compound & space group & case & theory & remark & result \\
\hline
hexagonal lanthanum(III) oxide & P$\bar{3}$m1, #164 & F$_{\mathrm{O}}$-Ge$_{\mathrm{La}}$ complex, charge +1, spin 1/2, on the O site with 6 La at a mean 2.73 Å, about Cs symmetry, nucleus: Ge with 4 O at 1.88 to 1.93 Å, part of the defect and with the most spin & DFT-HSE06 & this charge is never the stable one & ⁷³Ge quadrupolar coupling constant 25.5 MHz; nuclear quadrupole coupling asymmetry η 0.09; net spin within the atom's Voronoi cell 0.430 electrons; net s-electron spin within the atom's projector augmented-wave sphere 0.191 electrons; N$_{p}$↑ − N$_{p}$↓ in the atom's PAW sphere 0.082 electrons; integrated d spin density inside the atomic PAW sphere 0.009 electrons \\
4H-carborundum & - & B$_{\mathrm{Si}}$-Ge$_{\mathrm{Si}}$ complex, 4H polytype, charge 0, spin 1/2, on the hexagonal site of Si and the hexagonal site of Si, about C1 symmetry, nucleus: Ge with 4 C at 1.96 to 1.98 Å, part of the defect, 3.66 Å from the atom with the most spin & PBEsol on HSE06 geometries & - & ⁷³Ge quadrupolar coupling constant -4.61 MHz; net spin within the atom's Voronoi cell 0.000 electrons \\